r2SCAN+D4 predicts that Sb4Te3S3 (R3m) has a formation energy of -0.19 eV/atom.
r2SCAN+rVV10 predicts that NiTh2C2 (I4/mmm) has a bulk modulus of 140 GPa.
r2SCAN gives Rh2InTe (P21/c) a volume of 18.9 Å³/atom.
r2SCAN gives Mn6AlSi (C2/m) (wavelength: 633, thickness: 10) a least plasma energy over polarisations of 1.91 eV, a ratio of the second-greatest to the greatest of the three principal plasma energies of 0.88, a reflectance at 633 nm of 57 %, a plasmonic quality −ε1/ε2 at 633 nm of 0.00, a lightness L* of 79 and a redness a* of -1.
HSE06 gives Al2Mg3Se6 (R3) a volume of 26.6 Å³/atom.
r2SCAN, from the optical spectrum gives ZrHf4N4 (I4/m) a plasma energy of the free electrons of 4.55 eV.
r2SCAN+rVV10 predicts that ScSbS3 (Pnma) (temperature: 300) has a lattice thermal conductivity in its best direction at 300 K by the Boltzmann equation in r2SCAN of 5.27 W/(m K), a mean lattice thermal conductivity with one isotope of each element at 300 K by the Boltzmann equation in r2SCAN of 2.65 W/(m K), a share of the heat-carrying phonons' scattering that is by four-phonon collisions at 300 K by the Boltzmann equation in r2SCAN of 10.3 %, a free path beyond which half of the heat is carried at 300 K by the Boltzmann equation in r2SCAN of 13.4 nm, a lattice thermal conductivity along a at 300 K by the Boltzmann equation in r2SCAN of 1.52 W/(m K) and a lattice thermal conductivity along b at 300 K by the Boltzmann equation in r2SCAN of 5.27 W/(m K).
r2SCAN gives ScMn2O5 (Cmcm) a formation energy of -2.58 eV/atom.
strained cells' levels (r2SCAN, without spin-orbit coupling) gives InGa7As8 (F-43m) a holes' deformation potential of 2.1 eV.
r2SCAN, at 300 K with vibrations predicts that Hf8GeSi7 (P-1) has a volume at 300 K with vibrations by r2SCAN of 17.22 Å³ per atom.
PBEsol gives the (30-31) D019 InTi3 surface (P63/mmc) a surface energy of 1.92 J/m2.
r2SCAN predicts that the (10-11) Fe3MnNb2 surface (P63/mmc) has a surface energy of 2.62 J/m2.
HSE06 with spin-orbit coupling where it matters, at 300 K predicts that AgInSnS4 (Imma) has a density-of-states mass of the electrons in HSE06 of 0.19 mₑ.
r2SCAN+rVV10 predicts that CuZn2GaTe4 (I-42m) has a bulk modulus of 55 GPa.
r2SCAN gives Th3Pt (Cmcm) a net magnetic moment of 0.00 μB/atom.
r2SCAN predicts that the (001) surface of La4Fe3IrSi4 (P-4m2) has a surface energy of 0.40 J/m2.
r2SCAN, Reuss's bound at 300 K gives AlInO3 (P63/mmc) a Reuss bulk modulus at 300 K by r2SCAN of 200.5 GPa.
r2SCAN, with independent particles gives Ga7Nd2 (Fm-3m) a film's extinction coefficient k at 365 nm of 3.59 and a film's refractive index n at 365 nm of 1.87.
r2SCAN, for the best-conducting or the mean polarisation predicts that Mg5Ta3N8 (R-3m) (wavelength: 633, thickness: 10) has an energy of the lowest plasmon for the best-conducting or the mean polarisation of 1.27 eV.
r2SCAN+U gives Fe2MgCu3O8 (C2/m) a net magnetic moment of 0.36 μB/atom.
r2SCAN gives RuNi3Si2 (Pmc21) a shear modulus of 85 GPa and a Young's modulus of 228 GPa.
r2SCAN gives V6PdGa (Pm-3) a density of 7.26 g/cm³, an energy above competing phases of 21 meV/atom, a cohesive energy of 4.57 eV/atom and a states at Fermi level of 1.02 per eV per atom.
r2SCAN gives the (111) AlCu2Si2 surface (P4/nmm) a work function of 4.60 eV.
DD-r2SCANH with spin-orbit coupling gives Hg2Mg2TeSe3 (C2) an excess of the least direct gap over the band gap by DD-r2SCANH of 0.00 eV.